Calculated properties

rhombohedral HfGa2MgO6 in R3 was studied in r2SCAN meta-GGA, where its ⟨q_Bader⟩(Mg) equals 1.76 e, its ⟨q_Bader⟩(Ga) equals 1.98 e, its ⟨q_Bader⟩(Hf) equals 2.70 e and its ⟨q_Bader⟩(O) equals -1.41 e.
monoclinic CrAuI4 in C2/c was studied in r2SCAN+U+rVV10, where its ⟨q_Bader⟩(Au) equals 0.01 e, its ⟨q_Bader⟩(Cr) equals 1.23 e and its ⟨q_Bader⟩(I) equals -0.31 e.
monoclinic PuBiBa2O6 in C2/m was studied in r2SCAN+U, where its number of 5p electrons per barium atom in filled states equals 5.9, its centre of gravity of the occupied Ba 5p states with respect to the top of the valence band equals -11.61 eV, its number of 6s electrons per bismuth atom in filled states equals 1.7, its centre of gravity of the occupied Bi 6s states with respect to the top of the valence band equals -8.31 eV, its number of 6p electrons per bismuth atom in filled states equals 1.3 and its centre of gravity of the occupied Bi 6p states with respect to the top of the valence band equals -4.08 eV.
Within r2SCAN meta-GGA, hexagonal V4GeC2Sb in P-6m2 is found to have a net magnetic moment μ of 0.13 μ_B/atom.